Relaxed structures from a DFT study of In on As's site near the interface of HfO2 on In-terminated InAs(001)

They can include metastable forms and reference structures, such as a clean host or a free molecule. Learned potentials proposed many of the starting structures, and made any amorphous part.

A periodic cell (As39H2Hf42In49O95, charge +3, net moment 1 μB), relaxed in r2SCAN:
227
Lattice="12.2171 0 0 0 12.2171 0 -0.5656 0.4822 28.2393" pbc="T T T"
In 0.266 9.707 0.051
In 11.869 2.76 0.17
In 2.761 0.465 0.392
In 9.302 11.904 0.576
In 2.7 6.644 0.745
As 1.227 4.626 1.632
As 10.861 8.069 1.726
As 4.541 8.165 1.724
As 7.393 10.76 1.857
As 10.467 1.574 1.95
As 1.575 10.985 1.967
As 5.158 2.278 2.083
In 6.896 4.213 2.45
In 2.973 3.403 3.233
In 12.06 6.196 3.238
In 9.12 9.331 3.316
In 5.874 6.657 3.393
In -0.056 0.185 3.452
In 6.206 0.233 3.45
In 3.041 9.446 3.487
In 9.192 3.118 3.631
As 1.522 1.798 4.815
As 1.41 7.787 4.771
As 4.451 4.902 4.873
As 7.591 7.894 4.908
As 10.581 10.881 4.904
As 4.563 11.005 4.94
As 10.637 4.807 4.959
As 7.59 1.681 5.139
In 2.95 0.254 6.425
In 0.016 3.269 6.431
In 5.947 3.313 6.447
In 2.909 6.378 6.447
In -0.079 9.313 6.366
In 9.04 6.305 6.452
In 6.073 9.442 6.458
In 9.145 0.125 6.579
As 10.691 1.737 7.945
As 10.598 7.828 7.925
As 4.501 7.884 7.909
As 1.462 10.846 7.882
As 4.431 1.779 7.964
As 1.42 4.849 8.001
As 7.493 4.817 7.954
As 7.589 10.852 8.079
In 5.958 0.21 9.445
In 9.1 3.282 9.385
In -0.07 12.328 9.432
In 2.927 3.302 9.512
In -0.135 6.36 9.537
In 5.965 6.352 9.485
In 2.979 9.357 9.479
In 9.11 9.262 9.566
As 7.538 1.767 10.839
As 1.379 1.703 10.932
As 10.503 4.831 11.002
As 4.407 4.879 11.025
As 10.744 10.738 11.014
As 4.518 10.848 11.004
As 7.497 7.794 11.083
As 1.429 7.88 11.052
In 9.024 12.295 12.189
In 6.058 3.338 12.348
In -0.201 3.21 12.402
In 2.923 12.393 12.399
In 2.861 6.35 12.637
In 8.993 6.287 12.649
In 6.03 9.359 12.638
In 0.079 9.382 12.781
As 4.548 1.73 13.717
As 10.288 1.726 13.731
As 7.771 10.861 13.946
As 1.352 4.597 14.036
As 7.352 4.745 14.179
As 10.677 7.676 14.153
As 4.332 7.962 14.19
As 1.6 11.091 14.24
In 6.029 12.383 15.147
In 11.885 0.43 15.269
In 3.131 3.166 15.332
In 8.583 2.806 15.466
In 11.635 5.57 15.489
In 5.544 6.09 15.536
In 9.462 9.478 15.612
In 3.25 9.705 15.945
O 11.165 10.781 15.978
O 10.198 4.151 16.088
O 5.151 10.818 16.218
O 3.94 4.869 16.3
O 6.628 1.716 16.509
O 2.898 1.755 16.787
O -0.056 1.949 16.802
H 8.373 9.315 16.917
O 9.439 1.757 17.126
O 1.615 9.21 17.303
O 8.55 6.534 17.486
O 11.015 8.312 17.539
O -0.329 5.318 17.686
O 5.624 6.373 17.683
Hf -0.221 10.081 17.68
Hf 10.791 3.215 17.78
O 4.142 9.024 17.841
Hf 1.507 1.626 18.091
Hf 5.679 10.355 18.142
Hf 5.812 1.765 18.316
Hf 3.984 5.269 18.261
O 0.864 11.888 18.317
Hf 10.324 6.678 18.394
O 7.526 11.426 18.428
O 10.15 10.882 18.496
O 4.808 3.41 18.636
O 4.886 12.236 18.575
Hf 9.075 0.493 18.691
O 7.019 8.916 18.739
O 2.399 3.914 18.754
O 2.352 6.483 18.76
Hf 7.207 6.881 18.823
O 9.765 4.571 19.099
Hf 2.589 8.613 19.081
O 0.168 3.055 19.201
O 7.544 1.972 19.269
Hf 0.806 5.128 19.475
O 10.046 2.104 19.592
Hf 8.685 9.952 19.593
O 0.452 9.541 19.66
O 2.628 1.267 19.771
O 7.189 5.034 19.819
O 9.087 7.732 19.762
O 2.893 10.511 19.808
O 11.749 6.788 19.945
Hf 8.464 3.498 20.224
O 4.255 7.821 20.252
O 5.361 10.329 20.251
Hf 3.476 3.123 20.397
Hf 1.189 11.398 20.417
Hf 4.213 11.99 20.525
O 5.038 1.736 20.579
O 4.564 5.109 20.573
O 9.028 11.801 20.572
O 11.756 12.507 20.572
O 6.835 7.323 21.043
Hf 11.514 2.349 21.075
O 2.125 4.968 21.095
O 1.709 7.764 21.203
Hf -0.172 8.346 21.221
O 10.163 9.497 21.186
O -0.363 4.478 21.404
Hf 5.524 8.835 21.548
O 7.623 9.729 21.62
Hf 6.434 5.321 21.737
Hf 3.345 6.601 21.65
O 1.248 2.514 21.842
O 9.605 3.201 21.916
Hf 8.733 7.883 21.883
O 2.58 12.089 21.867
O 6.799 3.336 21.967
O 8.542 5.737 22.042
Hf 10.501 11.492 22
O 5.614 12.094 22.119
O 0.313 10.378 22.155
O 3.75 2.89 22.428
Hf 5.491 1.856 22.646
O 10.668 7.317 22.552
O 3.78 8.673 22.643
O 11.082 1.185 22.665
Hf 10.37 5.075 22.741
O 5.141 6.491 22.774
Hf 1.319 4.417 22.903
O 8.898 12.28 23.076
Hf 2.258 1.353 23.239
Hf 7.154 11.263 23.161
O 2.9 5.57 23.476
O 5.965 9.574 23.584
Hf 9.58 1.939 23.778
O -0.02 5.611 23.801
O 8.461 8.114 23.874
O 10.672 10.585 23.999
O 4.045 0.956 24.087
O 6.774 1.063 24.104
O 10.896 3.512 24.059
O 0.805 12.554 24.183
Hf 0.561 10.521 24.279
O 1.785 3.076 24.354
O 9.655 5.735 24.623
O 0.208 8.521 24.625
Hf 4.035 9.169 24.56
O 6.406 5.135 24.66
Hf 4.568 5.963 24.75
Hf 10.414 7.794 24.719
O 8.335 3.076 24.936
O 2.584 10.59 24.869
O 7.831 10.682 24.988
O 2.94 7.596 25.177
O 5.413 7.716 25.346
O 10.381 0.92 25.368
Hf 7.166 8.732 25.413
Hf 11.346 4.806 25.667
Hf 9.642 11.182 25.8
Hf 8.018 4.936 25.894
Hf 3.834 12.187 25.932
Hf 7.066 1.819 25.968
O 5 10.466 25.976
Hf 0.087 0.96 26.103
O 3.984 4.477 26.126
Hf 1.15 7.357 26.083
O 9.595 9.053 26.084
O 1.146 5.313 26.234
O 11.325 6.829 26.221
O -0.146 11.084 26.211
O 2.175 1.185 26.267
Hf 2.14 3.573 26.277
O 0.037 3.074 26.445
O 5.163 1.477 26.544
O 7.944 6.893 26.469
O 8.18 0.473 26.799
O 9.897 4.384 27.012
O 6.882 3.608 27.073
H 2.781 6.65 27.401
O 7.063 9.241 27.398
O 0.941 8.508 27.7
In 4.851 3.24 27.75
O 9.998 11.051 27.823
In 8.792 8.15 27.941
O 3.674 11.766 27.921
O 0.038 1.143 28.085
O 2.64 2.949 28.102
In 5.289 10.249 28.146

A periodic cell (As39H2Hf42In49O95, charge +3, net moment 1 μB), relaxed in r2SCAN:
227
Lattice="12.2171 0 0 0 12.2171 0 -0.5656 0.4822 28.2393" pbc="T T T"
In 0.29 9.698 0.027
In 2.91 0.452 0.448
In 0.177 2.632 0.413
In 9.346 11.986 0.548
In 2.816 6.692 0.65
As 1.396 4.702 1.695
As 10.877 8.051 1.676
As 4.606 8.19 1.731
As 7.459 10.8 1.836
As 10.557 1.63 1.908
As 5.141 2.197 2.042
As 1.611 10.962 1.969
In 6.886 4.152 2.434
In 12.086 6.22 3.232
In 3.065 3.403 3.308
In 9.159 9.336 3.281
In -0.04 0.164 3.446
In 5.918 6.635 3.375
In 6.258 0.216 3.466
In 3.067 9.434 3.493
In 9.237 3.128 3.597
As 1.548 1.786 4.808
As 1.444 7.779 4.778
As 10.668 4.812 4.941
As 4.524 4.913 4.913
As 7.631 7.894 4.88
As 10.61 10.863 4.902
As 4.595 10.998 4.939
As 7.643 1.69 5.124
In 2.982 0.252 6.423
In 0.041 3.263 6.419
In 9.073 6.313 6.439
In -0.044 9.309 6.371
In 6.106 9.43 6.447
In 6.008 3.304 6.468
In 2.933 6.371 6.463
In 9.175 0.116 6.573
As 10.713 1.737 7.937
As 10.626 7.827 7.926
As 4.528 7.887 7.908
As 1.491 10.848 7.882
As 4.462 1.778 7.961
As 1.435 4.843 7.999
As 7.536 4.829 7.959
As 7.611 10.85 8.071
In 5.981 0.207 9.447
In 9.128 3.282 9.389
In -0.048 12.33 9.429
In 2.95 3.301 9.507
In -0.116 6.356 9.544
In 5.989 6.354 9.486
In 3.004 9.359 9.483
In 9.132 9.263 9.562
As 7.552 1.776 10.838
As 1.392 1.714 10.925
As 10.521 4.83 11.01
As 4.421 4.885 11.021
As 10.759 10.745 11.009
As 4.535 10.855 11.009
As 7.52 7.798 11.08
As 1.449 7.88 11.052
In 9.042 12.306 12.187
In -0.189 3.207 12.414
In 6.068 3.348 12.353
In 2.933 12.408 12.394
In 2.875 6.349 12.645
In 6.054 9.364 12.636
In 9.001 6.284 12.655
In 0.084 9.377 12.775
As 4.549 1.748 13.72
As 10.288 1.734 13.744
As 7.79 10.87 13.94
As 1.349 4.606 14.047
As 7.356 4.751 14.191
As 10.689 7.668 14.154
As 4.356 7.963 14.182
As 1.583 11.114 14.218
In 6.042 12.397 15.129
In 11.862 0.426 15.295
In 3.117 3.168 15.346
In 8.567 2.796 15.488
In 11.616 5.552 15.508
In 5.565 6.111 15.568
In 9.462 9.459 15.614
In 3.261 9.753 15.876
O 11.163 10.764 15.998
O 10.167 4.151 16.118
O 5.158 10.838 16.192
O 3.929 4.895 16.29
O 6.643 1.726 16.498
O 2.854 1.727 16.763
O -0.081 1.947 16.815
H 8.329 9.277 16.877
O 9.438 1.736 17.133
O 1.612 9.231 17.232
O 8.518 6.507 17.535
O 11.002 8.286 17.549
O -0.339 5.3 17.697
O 5.61 6.371 17.724
Hf -0.239 10.051 17.697
Hf 10.764 3.21 17.814
O 4.167 9.019 17.763
Hf 1.483 1.599 18.091
Hf 5.714 10.362 18.122
Hf 5.822 1.757 18.314
Hf 3.971 5.249 18.254
O 0.826 11.866 18.332
Hf 10.297 6.653 18.422
O 7.534 11.423 18.418
O 10.149 10.849 18.531
O 4.891 12.234 18.549
O 4.808 3.407 18.608
Hf 9.086 0.485 18.709
O 2.385 3.924 18.694
O 7.025 8.904 18.746
O 2.373 6.504 18.925
Hf 7.191 6.857 18.894
Hf 2.635 8.674 18.974
O 9.756 4.565 19.139
O 0.161 3.035 19.218
O 7.545 1.97 19.268
Hf 0.775 5.098 19.494
O 10.03 2.097 19.604
Hf 8.66 9.947 19.631
O 0.54 9.449 19.678
O 2.887 10.556 19.721
O 2.633 1.294 19.756
O 9.077 7.721 19.797
O 7.186 5.056 19.921
O 11.753 6.773 19.943
O 5.361 10.325 20.191
Hf 8.396 3.507 20.275
O 4.116 7.921 20.317
Hf 3.482 3.109 20.358
Hf 1.171 11.351 20.437
O 5.057 1.712 20.544
Hf 4.214 11.968 20.508
O 4.568 5.09 20.582
O 9.014 11.808 20.591
O 11.751 12.485 20.587
Hf 11.485 2.336 21.083
O 2.119 4.796 21.062
O 6.8 7.325 21.107
O 10.132 9.498 21.225
Hf -0.187 8.293 21.263
O -0.376 4.482 21.412
Hf 3.273 6.493 21.524
O 1.554 7.547 21.628
Hf 5.447 8.882 21.597
O 7.589 9.747 21.621
O 2.55 12.087 21.838
O 1.174 2.476 21.89
O 9.597 3.208 21.939
O 6.78 3.33 21.936
Hf 8.697 7.896 21.908
Hf 6.417 5.386 21.952
Hf 10.487 11.482 22.016
O 8.515 5.755 22.107
O 5.622 12.067 22.103
O 0.293 10.365 22.16
O 3.724 2.812 22.388
Hf 5.497 1.844 22.607
O 10.642 7.304 22.559
O 3.752 9.3 22.598
O 11.055 1.176 22.672
O 4.949 6.804 22.692
Hf 10.357 5.082 22.754
Hf 1.277 4.386 22.903
O 8.89 12.269 23.116
Hf 2.257 1.335 23.221
Hf 7.146 11.257 23.191
O 2.93 5.459 23.4
O 6.03 9.521 23.639
Hf 9.587 1.938 23.802
O -0.03 5.586 23.849
O 8.465 8.157 23.895
O 10.682 10.6 24.026
O 4.044 0.928 24.075
O 6.732 1.031 24.105
O 10.869 3.518 24.102
O 6.309 5.19 24.163
O 0.796 12.557 24.197
Hf 0.572 10.52 24.278
O 1.74 3.053 24.361
Hf 4.023 9.232 24.53
O 9.648 5.78 24.589
O 0.175 8.535 24.622
Hf 4.497 6.003 24.657
Hf 10.403 7.812 24.725
O 8.25 3.098 24.84
O 2.883 7.606 24.993
O 2.559 10.617 24.964
O 7.828 10.696 25.032
O 10.405 0.938 25.396
O 5.359 7.709 25.354
Hf 7.115 8.739 25.404
Hf 11.293 4.807 25.714
Hf 8.055 4.957 25.831
Hf 9.641 11.197 25.801
Hf 7.024 1.846 25.928
Hf 3.83 12.201 25.915
Hf 1.147 7.348 26.017
O 5.017 10.488 25.952
Hf 0.122 0.953 26.111
O 3.976 4.506 26.064
O 9.627 9.071 26.117
Hf 2.145 3.591 26.249
O 11.318 6.834 26.227
O -0.113 11.1 26.227
O 2.202 1.217 26.261
O 1.136 5.314 26.265
O 7.882 6.909 26.397
O 5.137 1.515 26.546
O 0 3.085 26.528
O 8.169 0.544 26.79
O 6.783 3.704 26.93
O 9.689 4.504 26.875
H 2.877 6.691 27.301
O 7.054 9.231 27.405
O 0.987 8.501 27.645
In 4.83 3.294 27.718
O 10.031 11.114 27.82
In 8.78 8.121 27.903
O 3.732 11.762 27.923
O 0.211 1.104 28.129
O 2.609 2.991 28.098
In 5.332 10.274 28.137

A periodic cell (As39H2Hf42In49O95, charge +3, net moment 1 μB), relaxed in r2SCAN:
227
Lattice="12.2171 0 0 0 12.2171 0 -0.5656 0.4822 28.2393" pbc="T T T"
In 12.04 2.793 0.175
In 5.336 2.115 0.302
In 8.529 6.894 0.384
In 9.212 11.94 0.417
In 7.624 3.975 0.825
In 2.682 6.531 0.75
In 2.572 11.983 0.775
As 10.572 7.922 1.635
As 1.127 4.651 1.695
As 10.398 1.598 1.804
As 4.462 8.063 1.818
As 7.31 10.808 1.783
As 0.971 10.354 1.963
As 4.059 1.251 2.341
In 11.847 6.207 3.229
In 8.971 9.301 3.249
In 2.68 3.27 3.312
In 11.986 12.231 3.372
In 2.762 9.251 3.52
In 9.031 2.919 3.597
In 5.595 6.609 3.639
In 5.921 12.138 3.57
As 4.294 4.708 4.848
As 1.244 1.647 4.854
As 10.391 4.719 4.871
As 1.21 7.613 4.873
As 7.494 7.816 4.899
As 10.385 10.805 4.901
As 7.326 1.596 5.009
As 4.314 10.719 5.062
In 2.77 0.15 6.44
In 11.959 3.15 6.422
In 11.959 9.242 6.377
In 5.816 3.224 6.469
In 2.742 6.188 6.47
In 8.894 6.213 6.474
In 5.898 9.233 6.544
In 8.919 12.278 6.519
As 10.457 1.63 7.947
As 4.273 1.694 7.949
As 10.447 7.746 7.935
As 1.289 10.757 7.899
As 1.213 4.697 7.991
As 7.34 4.737 7.971
As 4.311 7.699 7.959
As 7.408 10.772 8.048
In 8.949 3.217 9.42
In 11.985 12.262 9.436
In 5.806 12.358 9.447
In 2.773 3.212 9.523
In 5.824 6.249 9.548
In 11.963 6.297 9.544
In 2.826 9.27 9.489
In 8.968 9.21 9.559
As 7.404 1.681 10.845
As 1.223 1.632 10.938
As 10.377 4.78 10.996
As 10.608 10.671 11.016
As 4.377 10.777 10.987
As 4.246 4.794 11.055
As 7.368 7.746 11.076
As 1.29 7.818 11.08
In 8.906 12.229 12.22
In 11.9 3.183 12.418
In 5.958 3.292 12.352
In 2.797 12.334 12.397
In 8.895 6.264 12.647
In 5.936 9.346 12.638
In 2.752 6.326 12.687
In -0.04 9.352 12.816
As 4.468 1.654 13.68
As 10.192 1.676 13.733
As 1.227 4.575 14.04
As 7.717 10.766 13.978
As 7.319 4.685 14.142
As 10.549 7.661 14.189
As 4.268 7.958 14.186
As 1.495 11.065 14.265
In 6.006 12.362 15.114
In 3.102 3.181 15.247
In 11.801 0.449 15.318
In 8.525 2.738 15.5
In 11.521 5.566 15.515
In 5.595 6.12 15.488
In 9.432 9.406 15.798
In 3.246 9.741 15.952
O 11.069 10.808 16.04
O 10.077 4.156 16.122
O 3.923 4.927 16.071
O 5.152 10.83 16.23
O 6.696 1.716 16.426
O 2.783 1.729 16.635
O -0.118 2.029 16.77
H 8.178 9.361 16.979
O 9.448 1.716 17.173
O 1.59 9.277 17.311
O 5.642 6.365 17.644
O 10.892 8.393 17.566
O 11.8 5.404 17.685
O 8.45 6.589 17.653
Hf -0.238 10.149 17.726
Hf 10.728 3.249 17.81
O 4.159 9.066 17.818
Hf 1.479 1.721 18.015
Hf 3.898 5.326 18.074
Hf 5.698 10.394 18.177
Hf 5.852 1.844 18.252
O 4.721 3.398 18.317
O 0.814 11.97 18.266
Hf 10.255 6.751 18.504
O 7.547 11.428 18.52
O 4.925 12.316 18.494
O 2.306 3.948 18.557
O 10.139 10.931 18.614
O 2.322 6.573 18.694
Hf 9.093 0.527 18.78
Hf 7.094 6.853 18.988
O 6.926 8.917 19.024
O 9.757 4.625 19.142
Hf 2.606 8.708 19.076
O 7.565 2.065 19.246
O 0.13 3.124 19.183
Hf 0.796 5.201 19.416
O 10.046 2.153 19.633
O 2.602 1.299 19.684
O 0.491 9.662 19.661
Hf 8.661 9.999 19.716
O 2.937 10.62 19.753
O 9.047 7.812 19.883
O 11.785 6.903 19.961
O 7.264 5.132 20.102
O 4.388 5.15 20.063
Hf 3.489 3.26 20.23
O 4.38 7.942 20.197
Hf 8.482 3.53 20.297
O 5.374 10.501 20.255
O 5.061 1.931 20.433
Hf 1.266 11.556 20.368
Hf 4.271 12.163 20.459
O 11.76 12.566 20.555
O 9.009 11.895 20.74
O 2.166 4.965 20.988
Hf 11.566 2.422 21.07
O 1.868 7.9 21.107
Hf -0.027 8.462 21.238
O 10.247 9.586 21.226
O -0.257 4.578 21.363
Hf 3.484 6.557 21.417
O 6.909 7.369 21.51
Hf 5.635 8.955 21.503
O 7.702 9.823 21.719
O 1.268 2.564 21.797
O 2.69 12.199 21.837
O 5.849 12.396 21.914
O 6.997 3.329 22.027
O 9.743 3.297 21.965
Hf 8.902 8.026 22.022
Hf 10.594 11.563 22.039
O 8.894 5.929 22.092
O 0.443 10.501 22.143
O 3.757 2.972 22.29
Hf 6.922 5.359 22.289
O 5.027 5.688 22.525
Hf 5.536 2.02 22.582
O 10.894 7.497 22.626
O 11.196 1.226 22.68
Hf 10.608 5.165 22.759
O 4.218 8.149 22.787
Hf 1.452 4.51 22.863
Hf 7.189 11.46 23.148
Hf 2.343 1.494 23.192
O 2.772 5.915 23.345
O 5.635 10.157 23.265
O 9.059 12.316 23.418
O 0.129 5.699 23.804
Hf 9.833 2.031 23.904
O 8.707 8.181 24.026
O 10.869 10.652 23.983
O 4.11 1.105 24.113
O 6.707 1.129 24.123
O 11.115 3.581 24.094
O 1.008 0.463 24.289
O 1.883 3.19 24.303
O 6.871 5.427 24.341
Hf 0.743 10.644 24.296
Hf 4.572 6.181 24.445
Hf 4.282 9.32 24.545
O 9.897 5.816 24.649
O 0.48 8.629 24.653
O 8.39 3.127 24.83
Hf 10.691 7.894 24.763
O 2.78 10.687 24.774
O 5.799 7.896 25.048
O 7.848 10.588 24.988
O 3.269 7.702 25.296
O 10.626 1.045 25.483
O 4.174 4.592 25.481
Hf 9.685 11.316 25.593
Hf 11.637 4.856 25.675
Hf 7.484 8.652 25.689
Hf 8.342 5.007 25.769
Hf 7.036 1.986 25.922
Hf 3.893 12.296 25.943
O 5.093 10.538 26.046
Hf 1.411 7.399 26.058
O 10.014 9.246 26.115
Hf 0.339 1.042 26.232
Hf 2.548 3.692 26.244
O 1.417 5.372 26.165
O 11.59 6.867 26.217
O 0.121 11.153 26.239
O 2.415 1.432 26.413
O 0.289 3.153 26.536
O 8.185 0.641 26.633
O 8.165 6.869 26.567
O 5.251 1.473 26.769
O 7.163 3.794 27.041
O 10.096 4.41 26.952
H 2.91 6.698 27.447
O 6.917 8.954 27.646
O 10.002 11.276 27.647
O 1.005 8.469 27.7
In 11.522 9.795 27.842
O 3.516 11.565 27.858
O 3.221 3.8 28.064
O 0.261 1.206 28.235
In 5.185 10.162 28.173

A periodic cell (As39H2Hf42In49O95, charge +3, net moment 1 μB), relaxed in r2SCAN:
227
Lattice="12.2171 0 0 0 12.2171 0 -0.5656 0.4822 28.2393" pbc="T T T"
O 1.179 0.652 0.046
In 8.693 7.05 0.285
In 9.402 11.887 0.446
In 0.437 2.573 0.549
In 8.915 4.025 0.558
In 2.868 6.494 0.663
In 2.993 12.18 0.927
As 10.778 7.991 1.601
As 1.376 4.689 1.831
As 4.641 8.011 1.767
As 7.457 10.804 1.788
As 10.672 1.477 1.857
As 4.641 1.612 2.126
As 1.393 10.516 2.063
In 9.143 9.303 3.239
In 9.114 3.048 3.348
In 11.965 6.258 3.26
In 2.987 3.272 3.375
In -0.036 12.194 3.477
In 6.137 12.242 3.54
In 5.78 6.615 3.634
In 3.019 9.17 3.559
As 10.527 4.698 4.829
As 1.463 1.669 4.852
As 4.486 4.763 4.925
As 1.369 7.625 4.891
As 7.655 7.843 4.898
As 10.532 10.786 4.935
As 7.567 1.674 4.961
As 4.507 10.794 4.999
In 2.936 0.146 6.444
In -0.1 3.18 6.375
In 9.043 6.198 6.442
In -0.113 9.236 6.405
In 9.075 0.118 6.5
In 6.011 3.213 6.464
In 2.878 6.207 6.514
In 6.052 9.298 6.515
As 4.42 1.71 7.943
As 10.614 1.671 7.933
As 10.561 7.743 7.936
As 4.451 7.765 7.943
As 1.422 10.778 7.905
As 1.328 4.709 7.999
As 7.475 4.765 7.974
As 7.555 10.819 8.036
In 9.064 3.224 9.407
In -0.124 12.275 9.429
In 5.919 12.359 9.45
In 2.883 3.209 9.511
In 5.924 6.271 9.529
In 9.066 9.22 9.546
In 2.933 9.28 9.498
In -0.161 6.292 9.551
As 7.496 1.705 10.84
As 1.312 1.648 10.94
As 4.328 4.818 11.037
As 10.45 4.795 11.005
As 10.691 10.69 11.01
As 4.46 10.8 10.999
As 1.369 7.832 11.077
As 7.449 7.767 11.074
In 8.984 12.245 12.21
In 6.018 3.299 12.336
In 11.954 3.18 12.411
In 2.854 12.334 12.406
In 8.944 6.267 12.65
In 5.98 9.333 12.639
In 2.806 6.322 12.679
In 0.003 9.341 12.808
As 4.508 1.678 13.678
As 10.216 1.707 13.744
As 1.246 4.588 14.039
As 7.735 10.807 13.957
As 7.334 4.701 14.149
As 10.575 7.673 14.204
As 4.288 7.967 14.191
As 1.503 11.08 14.261
In 6.008 12.368 15.122
In 3.092 3.161 15.24
In 11.798 0.451 15.323
In 8.5 2.736 15.506
In 11.51 5.542 15.507
In 5.573 6.102 15.491
In 9.379 9.452 15.731
In 3.203 9.751 15.938
O 11.029 10.829 16.046
O 10.049 4.152 16.134
O 3.894 4.916 16.072
O 5.141 10.829 16.215
O 6.66 1.721 16.456
O 2.71 1.717 16.623
O -0.178 2.036 16.796
H 8.196 9.357 16.984
O 9.386 1.716 17.207
O 1.518 9.287 17.308
O 5.569 6.363 17.648
O 8.397 6.565 17.625
O 10.847 8.398 17.592
O 11.746 5.398 17.687
Hf -0.306 10.152 17.733
Hf 10.668 3.248 17.831
O 4.076 9.098 17.813
Hf 1.423 1.735 18.02
Hf 3.829 5.31 18.072
Hf 5.64 10.398 18.162
Hf 5.794 1.849 18.27
O 4.648 3.392 18.32
O 0.741 11.983 18.297
Hf 10.199 6.742 18.474
O 7.489 11.423 18.538
O 4.859 12.32 18.492
O 2.228 3.938 18.552
O 10.082 10.946 18.643
O 2.245 6.562 18.71
Hf 9.028 0.527 18.812
Hf 7.039 6.841 18.958
O 6.858 8.906 18.982
Hf 2.516 8.717 19.067
O 0.055 3.134 19.225
O 9.697 4.618 19.164
O 7.501 2.053 19.286
Hf 0.723 5.202 19.419
O 2.534 1.305 19.691
O 9.977 2.147 19.671
O 0.407 9.657 19.676
Hf 8.598 9.977 19.697
O 2.849 10.617 19.77
O 8.981 7.79 19.853
O 11.705 6.882 19.966
O 4.296 5.141 20.067
O 7.17 5.089 20.051
O 4.261 7.94 20.17
O 5.288 10.489 20.234
Hf 3.397 3.253 20.252
Hf 8.429 3.518 20.326
O 4.976 1.933 20.439
Hf 1.177 11.55 20.38
Hf 4.184 12.158 20.449
O 11.666 12.555 20.594
O 8.911 11.86 20.791
O 2.058 4.948 21.002
Hf 11.489 2.414 21.106
O 1.763 7.904 21.116
Hf -0.135 8.442 21.243
O 10.166 9.561 21.251
Hf 3.358 6.56 21.392
O 6.798 7.324 21.396
O -0.37 4.577 21.455
Hf 5.541 8.933 21.458
O 7.614 9.758 21.66
O 1.192 2.566 21.812
O 2.596 12.211 21.84
O 5.776 12.384 21.877
O 6.914 3.321 22.011
O 9.667 3.256 22.023
Hf 8.807 7.958 21.98
O 8.755 5.853 22.102
Hf 10.534 11.544 22.074
Hf 6.745 5.344 22.169
O 0.358 10.484 22.166
O 3.679 2.965 22.304
O 4.861 5.666 22.506
Hf 5.459 1.995 22.578
O 10.776 7.436 22.636
O 11.14 1.224 22.727
Hf 10.47 5.122 22.842
O 4.141 8.124 22.763
Hf 1.306 4.537 22.893
Hf 7.155 11.421 23.029
Hf 2.268 1.5 23.209
O 5.57 10.136 23.208
O 2.607 5.955 23.34
O 9.013 12.281 23.429
O -0.035 5.652 23.942
O 8.526 8.12 23.942
Hf 9.778 1.975 23.968
O 10.818 10.638 24.049
O 4.073 1.087 24.053
O 6.683 1.095 24.083
O 10.95 3.576 24.246
O 0.916 0.446 24.297
O 1.745 3.199 24.304
O 6.651 5.394 24.264
Hf 0.703 10.614 24.312
Hf 4.425 6.213 24.413
Hf 4.214 9.319 24.513
O 9.688 5.791 24.698
O 0.314 8.611 24.679
O 2.736 10.708 24.729
Hf 10.516 7.889 24.784
O 8.307 3.097 24.925
O 7.721 10.618 24.886
O 5.654 7.87 25.051
O 3.095 7.741 25.235
O 10.6 0.968 25.515
O 4.017 4.639 25.493
Hf 7.374 8.708 25.621
Hf 9.571 11.236 25.603
Hf 8.045 5.054 25.664
Hf 7.034 1.832 25.9
Hf 11.373 4.836 25.853
Hf 3.855 12.297 25.901
Hf 1.265 7.357 26.032
O 9.618 9.179 26.02
O 5.067 10.52 25.99
Hf 2.399 3.713 26.218
Hf 0.328 0.983 26.253
O 2.386 1.475 26.275
O 1.186 5.335 26.273
O 11.396 6.878 26.266
O 0.276 11.123 26.307
O 7.925 6.865 26.5
O 8.178 0.494 26.665
O 5.212 1.474 26.663
O 0.081 3.112 26.668
O 9.676 4.549 27.086
O 6.899 3.675 27.169
H 2.957 6.615 27.32
O 6.989 9.075 27.598
O 10.158 11.21 27.617
O 1.055 8.412 27.698
O 3.611 11.597 27.832
O 3.139 3.791 28.016
In 5.026 3.048 28.14
In -0.343 10.018 28.112
In 5.275 10.235 28.152
